First-principles data

[MoO3F(H2O)]⁻(aq), distorted trigonal bipyramidal, singlet
functional: B3LYP-D4/C-PCM with no outer waters
max. harmonic vib. freq.: 3840 1/cm